DFT results

Pt₃Zn (P4/mmm, tetragonal) by BEEF-vdW → electronic DOS in a window of about ±0.2 eV centered on the Fermi energy 0.997 states/eV per atom, Fermi-surface average of v_F 3.893 10⁵ m/s